First-principles data

| Crystal | Symmetry | Theory | Result |
|---|---|---|---|
| TiFe2Pt | P4/mmm, No. 123 | DFT-r2SCAN | CIELAB lightness L* 84; colour parameter a* -3; colour coordinate b* 4; CIELAB chroma 5 |
| C16H14CdO7 | P-1 | r2SCAN+rVV10 | elastic modulus c45 -2.3 GPa; elastic modulus c46 2.9 GPa; elastic modulus c56 1.0 GPa |